Formula & Space group & System & Functional & Remark & Result \\
\hline
CH$_{3}$CH$_{2}$OH* decomposition to CH$_{2}$CH$_{2}$OH* + H* over Mo(110) in the presence of coadsorbed ethylcyclopentadienyl (EtCp) at 2.3 nm⁻² & - & in-plane cell area 1.75 nm² & optB88-vdW//rev-vdW-DF2 & the same calculation in rev-vdW-DF2 missed its lab check on clean surfaces' barriers; it binds differently on the clean surface; the clean surface's cell may differ in width & energy of the transition state less that on the clean surface, both relative to the gas 0.58 eV \\
(2×1)-reconstructed Si(001) slab with the remaining surface sites capped by Cl atoms & - & reaction F* + H* → HF(g) (recombinative desorption) at the two atoms of one dimer (Si-F and Ge-H), in-plane supercell area of 2.36 nm² & RPBE//r2SCAN+rVV10 & not checked against measurements & reaction energy (to the separated products) 2.19 eV; reaction energy (to the adsorbed products, before desorption) 2.12 eV; desorption energy of the gaseous product 0.07 eV \\
an O vacancy with added H near the interface of amorphous ZrO2 on amorphous SiO2 & - & 0.3 Å into the amorphous ZrO2 from interface 1 & TASK & one site in one model; a metastable level in HSE06; includes a wider rearrangement of the stack; its depth differs with its charge; the same calculation in HSE06 missed its lab check & transition level above valence band of amorphous ZrO2 (0/-1) 2.82 eV \\
reaction MoH(Cp)* → Mo(Cp)* + H* on Si-terminated Mo5Si3(110) & - & - & harmonic transition-state theory on optB88-vdW//rev-vdW-DF2 & the same calculation in rev-vdW-DF2 missed its lab check on barriers & log10 of the forward rate constant in s⁻¹ (200 °C) 12.6; log10 of the forward rate constant in s⁻¹ (300 °C) 12.7; log10 of the forward rate constant in s⁻¹ (400 °C) 12.7; log10 of the backward rate constant in s⁻¹ (300 °C, per site at unit coverages) 11.8 \\
Ru(C$_{3}$H$_{9}$O$_{3}$P)$_{4}$H$_{2}$ in the solid state (where C$_{3}$H$_{9}$O$_{3}$P has the SMILES string COP(OC)OC) & - & P-1 molecular crystal with 6 formula units in the primitive unit cell & r2SCAN-D4//rev-vdW-DF2 & the same calculation in rev-vdW-DF2 missed its lab check on differences between like compounds & static sublimation energy (no vibrations) 141.1 kJ/mol; sublimation enthalpy at 298 K (estimated as the static energy minus 2RT) 136.2 kJ/mol; D4 dispersion part of the static sublimation energy 95.8 kJ/mol \\
HfO$_{2}$ & Pca2$_{1}$, #29 & (C$_\text{O}$–N$_\text{O}$) defect complex, net charge +3, oxygen site of coordination number 3, defect symmetry C1 & RPBE at r2SCAN's lattice & the structure may be metastable in r2SCAN & bond length C-N (at the defect) 1.285 Å \\
hydroxylated (101) surface of α-cristobalite SiO$_{2}$ with 4.9 single silanol groups nm⁻² & - & etch step (*O)2(*S)SiF + HF(g) + NH3(g) → (*O)(*S)SiF2 + *OH + NH3(g) (HF breaking the Si-O back bond, with NH3 as the proton's relay; S in place of one of the site's O neighbours), surface area of 1.63 nm² per cell & rev-vdW-DF2//r2SCAN+rVV10 & r2SCAN+rVV10 missed its lab check on barriers; a higher saddle may lie on the way; the product is barely a minimum; the saddle covers only a later part of the step; the saddle covers only part of the step & reverse barrier (from the adsorbed products) 0.00 eV \\
Ir(111)-(2×2) with 0.25 ML of O in fcc sites & - & C atom (in C4H11NSi; bonded to 2 H, N and C; one of 2 alike) of reacted SiH3(NEt2) (split into C4H11NSi (on Ir and O), OH (with O from the slab, with no bond to the surface) and H (on Ir)), coverage = 0.98/nm2 & r2SCAN ΔSCF on r2SCAN+rVV10 geometries & its lab check passed, but had no case like this; other products may be lower & core-level C 1s binding energy (from the Fermi level, calibrated to one measured line) 284.93 eV \\
amorphous ternary oxide containing indium and gallium in a mole ratio of 1 to 5 & - & O atom (bonded to 3 Ga; 3.39 Å from the defect) at interstitial H (charge -1; as a hydroxyl; nearest metals Ga at 2.6 Å, In at 2.7 Å, Ga at 2.8 Å, Ga at 2.9 Å and Ga at 3.2 Å) & r²SCAN & such values missed their lab check; a learned potential made the glass; metals trap two of the electrons, and in HSE06 such forms are almost never as stable as charge +1; includes a lasting rearrangement of the glass & quadrupole coupling C_Q of ¹⁷O 4.91 MHz; field-gradient asymmetry η 0.35 \\
bromine loss from adsorbed CH$_{3}$Br (CH$_{3}$Br* → CH$_{3}$* + Br*) on the Si/Ti-terminated C54-TiSi$_{2}$(131) slab with bulk axes a < b < c & - & - & r2SCAN+rVV10//rev-vdW-DF2 & not checked against measurements & reaction energy (each species adsorbed separately) -1.86 eV \\
GaN & - & (Si$_\text{Ga}$–H$_\text{i}$) defect complex, net magnetization 1 μB (q = +1), 0 μB (q = 0) & HSE06 + one-dimensional multiphonon theory & one charge is never the lowest (negative U); the pair isn't bound at some charges; such values missed their lab check badly, and real capture can be far faster & direct multiphonon capture cross-section at 300 K (electron capture at charge +1) 5.4e-14 cm²; direct multiphonon capture cross-section at 150 K (electron capture at charge +1) 7.1e-14 cm²; direct multiphonon capture cross-section at 450 K (electron capture at charge +1) 5.5e-14 cm²; direct multiphonon capture coefficient at 300 K (electron capture at charge +1) 1.4e-06 cm³/s; activation energy of the capture cross-section near 300 K (electron capture at charge +1) 0.00 eV \\
polar orthorhombic (Pca21) HfO$_{2}$ with Sc on 12.5% of the cation sites and W on 6.25% of the cation sites & - & fully relaxed, one Hf$_{26}$Sc$_{4}$W$_{2}$O$_{64}$ SQS, uniform switching through the tetragonal P4_2/nmc structure & HSE06 on r2SCAN+rVV10 geometries & not checked against measurements; the tetragonal structure is distorted & switching barrier 39.5 meV per formula unit \\
product complex of the gas-phase protolysis Rh(EtCp)(chd) + HBr → Rh(chd)Br + EtCpH & - & singlet; EtCpH: 1-ethylcyclopentadiene, chd: 1,3-cyclohexadiene & ωB97M-V//ωB97X-D3(BJ) & not checked against measurements & enthalpy at 298 K relative to the separated reactants -35.4 kJ/mol \\
Zr at the Si site near the interface of orthorhombic Hf$_{0.5}$Zr$_{0.5}$O$_{2}$(100) on a-SiO$_{2}$ & - & 1.1 Å from interface 1 in a-SiO$_{2}$, coordinated by 4 O & r²SCAN & one site in one model; involves a charge at which the stack's own anions bond to each other; the same calculation in HSE06 missed its lab check & effective correlation energy U (charge +1) -0.74 eV \\
quartz-type GeO$_{2}$ & - & Va$_\text{Ge}$ defect, total magnetic moment 0 μB for q = 0 and 1 μB for q = -1, metastable configuration at q = 0 & DD-r2SCAN & it has rearranged away from the named sites; one charge is never the lowest (negative U) & mass-weighted displacement ΔQ between the charge states (0/-1) 19.56 amu^½ Å; largest displacement of an atom between the charge states (0/-1) 1.75 Å \\
amorphous ternary oxide containing indium and gallium in a mole ratio of 1 to 1 & - & Ga atom (bonded to 4 O at 1.82 to 1.95 Å), quenched structure 8, no defects & r²SCAN & such values missed their lab check; a learned potential made the glass & quadrupole coupling C_Q of ⁷¹Ga 14.3 MHz; field-gradient asymmetry η 0.77 \\